Within r²SCAN, Pt₂As (space group No. 194) is found to have a bulk modulus of 188 GPa. CaYAu₂In₄ (space group No. 38) was studied in r²SCAN, where its bulk modulus equals 75 GPa. Within r²SCAN, Sc₃GaTe₂ (space group No. 12) is found to have a bulk modulus of 64 GPa. Within r²SCAN, BaCaPd₈B₂ (space group No. 191) is found to have a bulk modulus of 123 GPa. Within r²SCAN, SrY3Ag4 (space group P4/mmm) is found to have a bulk modulus of 59 GPa. Within r²SCAN, Mg₃In₂Sn (space group No. 123) is found to have a bulk modulus of 48 GPa. Within r2SCAN+rVV10, C₁₀H₆Ag₂N₁₀O₆ (space group No. 15) is found to have a bulk modulus of 26 GPa. Within r2SCAN+rVV10, TlPaS₃ (space group No. 148) is found to have a bulk modulus of 30 GPa. Within r2SCAN+rVV10, CsCdAuS2 (space group Cmme) is found to have a bulk modulus of 26 GPa. Within r²SCAN, SrTaGe₃ (space group No. 194) is found to have a bulk modulus of 94 GPa. Cr3Sb(PO4)4 (space group Pm) was studied in r2SCAN+U, where its bulk modulus equals 65 GPa. Al2TeO6 (space group P42/mnm) was studied in r²SCAN, where its bulk modulus equals 228 GPa.